First-principles data

## Li₂N₂H₇As [C2]
vdW-DF3-opt2 results
ρ_calc: 1.60 g cm⁻³
energy above the convex hull of competing phases: 35 meV per atom

## CsKAl6O4N4 [I-42d]
r2SCAN+rVV10 results
ρ_calc: 3.84 g cm⁻³
energy above the convex hull of competing phases: 147 meV per atom
crystal binding energy relative to isolated atoms: 5.54 eV/atom

## LiNb2S4 [R-3m]
r2SCAN+rVV10 results
ρ_calc: 4.36 g cm⁻³
energy above the convex hull of competing phases: 28 meV per atom
crystal binding energy relative to isolated atoms: 5.32 eV/atom
DOS at EF: 0.39 per eV per atom

## Y₂Cu₂O₃HSeS [R3m]
r2SCAN+D4 results
ρ_calc: 5.28 g cm⁻³
energy above the convex hull of competing phases: 35 meV per atom
DOS at EF: 0.25 per eV per atom

## Nb₃TiCu₃O₁₁ [R3̄c]
r2SCAN+U results
ρ_calc: 5.59 g cm⁻³
energy above the convex hull of competing phases: 29 meV per atom

## ordered Ba₂Zr₀.₇₅Ti₀.₂₅Se₀.₅S₃.₅ [C2/m]
vdW-DF3-opt2 results
ρ_calc: 4.43 g cm⁻³
energy above the convex hull of competing phases: 9 meV per atom

## DyKO₂ [R3̄m]
HSE06 results
ρ_calc: 6.04 g cm⁻³
energy above the convex hull of competing phases: -137 meV per atom
measured: density = 5.95 g/cm³ (α-NaFeO2 type, powder, directly measured, not X-ray density)

## Cu₉K [P3̄1m]
r2SCAN+rVV10 results
ρ_calc: 6.35 g cm⁻³
energy above the convex hull of competing phases: 155 meV per atom
crystal binding energy relative to isolated atoms: 3.66 eV/atom
DOS at EF: 0.34 per eV per atom

## Pb₂GaHf₄N₂ [P6₃/mmc]
r2SCAN results
ρ_calc: 12.06 g cm⁻³
crystal binding energy relative to isolated atoms: 5.79 eV/atom
DOS at EF: 0.374 per eV per atom

## Al₂CuNi [Fm3̄m]
r2SCAN results
ρ_calc: 5.97 g cm⁻³
energy above the convex hull of competing phases: 24 meV per atom
crystal binding energy relative to isolated atoms: 4.40 eV/atom
DOS at EF: 0.22 per eV per atom

## GaFeSr₃O₆ [Cmcm]
r2SCAN+U results
ρ_calc: 5.32 g cm⁻³
energy above the convex hull of competing phases: 12 meV per atom

## Mo₁₄V₁₃CuO₇₇ [P1]
r2SCAN+rVV10 results
ρ_calc: 3.90 g cm⁻³
energy above the convex hull of competing phases: 112 meV per atom
crystal binding energy relative to isolated atoms: 5.65 eV/atom